DFT results

At the PET-OMat-S (machine-learned potential) level, rhombohedral GdYPt₂Sb₂ in R3m shows an enthalpy of formation of -1.2 eV per atom. According to PBEsol, orthorhombic Hf₂SiNb₂N₅ in Immm has an enthalpy of formation of -1.2 eV per atom.